DFT-PBEsol gives Ba3SrAu4Sn4 (C2/m) a mean Ba–neighbor distance (12 nearest neighbors) of 3.609 Å and a mean Sr–neighbor distance (12 nearest neighbors) of 3.533 Å.